Ru2ScKO6 (space group P4/mmm, No. 123) by PBEsol → density 5.600 g/cm³, mean distance to the nearest neighbour 2.059 Å, lattice constant a 3.908 Å, lattice constant c 7.421 Å, mean distance from the Sc site to its 12 nearest neighbours 2.560 Å
CuAuI2 (space group P3m1, No. 156) by PBE → density 6.715 g/cm³, mean distance to the nearest neighbour 2.682 Å, lattice constant a 4.447 Å, lattice constant c 7.428 Å, mean distance from the I site to its first shell of neighbours 2.696 Å
GST-124 (space group I-4m2, No. 119) by PBEsol → density 6.431 g/cm³, mean distance to the nearest neighbour 2.961 Å, lattice constant a 6.003 Å, lattice constant c 11.85 Å, mean distance from the Te site to its first shell of neighbours 2.997 Å [lab value: GeSb2Te4 (stable, layered, R-3m): density = 6.467 g/cm³ (calculated from lattice parameters)]
HfSi2O6 (space group C222, No. 21) by PBE → density 3.555 g/cm³, mean distance to the nearest neighbour 1.662 Å, lattice constant a 5.204 Å, lattice constant b 9.880 Å, lattice constant c 6.008 Å, mean distance from the Hf site to its 4 nearest neighbours 1.940 Å